Computed values

Si4AsN3O2 (space group Cc), P1 ordering, 31% unlike pairs by DFT (PBEsol) → ⟨ε_∞⟩ 4.670, long-wavelength refractive index n_∞ averaged over polarisation directions 2.161
B1 RbF by PBEsol+D3(BJ) → ⟨ε_∞⟩ 2.183, long-wavelength refractive index n_∞ averaged over polarisation directions 1.478, Δn (n_e − n_o) 0.000; vs experiment: electronic permittivity = 1.93 (NaCl structure, 290 K), refractive index = 1.396 (at 589 nm, 298 K)